DFT results

## tetragonal ZrCoRuSi₂ (space group No. 119)
r2SCAN meta-GGA results
states at the Fermi level: 0.41 per eV per atom

## tetragonal Ag₂ZnBr₄ (space group No. 121)
r2SCAN+rVV10 shifted to the HSE06 gap results
onset of direct absorption at 1 per μm: 3.27 eV
calculated onset above band gap: 0.03 eV
onset of direct absorption at 10 per μm: 4.82 eV
direct absorption at 589 nm: 0.00 per μm
efficiency of an ideal solar cell 0.5 μm thick by direct absorption: 2.3 %

## VNi7 (space group Fm-3m)
r2SCAN meta-GGA results
interband ε2 (3 eV): 15
interband ε2 (5 eV): 5.0

## tetragonal Co₂HfGa (space group No. 123)
r2SCAN meta-GGA results
permittivity at 633 nm (ε1): 13
permittivity at 633 nm (ε2): 16